DFT results

Crystal & Method & Remark & E$_{m}$ of the Ti–vacancy complex on Ru sites, ∥ [1$\bar{1}$00] [eV] & E$_{m}$ of the Ti–vacancy complex on Ru sites, ∥ [11$\bar{2}$$\bar{6}$] [eV] \\
\hline
Ti diffusion along the (11$\bar{2}$1)[1$\bar{1}$00] symmetric tilt grain boundary in hcp Ru & r2SCAN & this method missed its lab check & 1.54 & 1.56 \\